DFT results

HSE run on Ag2HgSnTe4 (I-42m), temperature: 300 (remark: k-mesh untested) finished: lattice thermal conductivity in its best direction at 300 K by the Boltzmann equation in HSE06 = 1.20 W/(m K), mean lattice thermal conductivity with one isotope of each element at 300 K by the Boltzmann equation in HSE06 = 1.19 W/(m K), lattice thermal conductivity along a at 300 K by the Boltzmann equation in HSE06 = 1.20 W/(m K), lattice thermal conductivity along b at 300 K by the Boltzmann equation in HSE06 = 1.20 W/(m K), lattice thermal conductivity along c at 300 K by the Boltzmann equation in HSE06 = 1.15 W/(m K)
r²SCAN run on calcium iridium boride (CaIrB) (No. 62) finished: density = 7.19 g/cm³, energy above competing phases = 145 meV/atom, cohesive energy = 5.64 eV/atom, states at Fermi level = 0.44 per eV per atom
r²SCAN run on Hf4S (P2/c) finished: shear modulus = 65 GPa, Young's modulus = 165 GPa
PBEsol with the coupling to phonons run on Th3C2O (Immm) finished: Sommerfeld coefficient γ = 9.11 mJ/(mol K²)
r²SCAN's bands fitted to HSE06's (with spin-orbit coupling) run on uranium vanadium oxide (U2V2O11) (No. 14) finished: band gap of the bands used, in HSE06 with spin-orbit coupling = 3.94 eV
r²SCAN run on ruthenium iridium oxide (RuIr3O8) (No. 71), (211) surface finished: surface energy = 1.90 J/m2
r²SCAN+rVV10 run on Ir2S3 (Pbcn), (100) surface finished: surface energy = 1.33 J/m2
HSE run on ordered K0.625Na0.375Ta0.625Nb0.375O3 (No. 1) finished: computed least direct gap = 3.59 eV
r²SCAN run on Sc5As4Te (No. 71) finished: energy of formation = -1.55 eV/atom
r²SCAN run on Pu3Al intermetallic (No. 221), (211) surface finished: work function = 2.97 eV
G₀W₀@r²SCAN run on MgTc intermetallic (No. 221), start: r²SCAN finished: lifetime of electrons at 2 eV by G0W0 = 2.4 fs, inelastic mean free path of electrons at 2 eV by G0W0 = 2.3 nm, lifetime of holes at 2 eV by G0W0 = 1.8 fs, inelastic mean free path of holes at 2 eV by G0W0 = 0.6 nm, inelastic mean free path of electrons at 5 eV by G0W0 = 1.2 nm
perturbation theory (r²SCAN) run on Cd2SiS4 (No. 82), temperature: 600, bands: hse06, carriers: holes, doping: 19 finished: electronic permittivity, as AMSET was given it = 5.4